We ran rev-vdW-DF2 on Al(dmap)Cl2(ads) → AlCl2(ads) + dmap(ads) on Al-terminated Ni2Al3(10-11) (dmap: 1-dimethylamino-2-propoxide) (remark: DFT didn't follow the whole path) and found that its aluminum-nitrogen distance in the activated complex (bond being broken) is 3.63 Å, its abs(ν_imag) at the TS, rigid slab is 40 cm-1, its net adsorbate charge at the transition state from Bader analysis is -1.81 e and its ΔZPE‡ (forward) is -0.07 eV.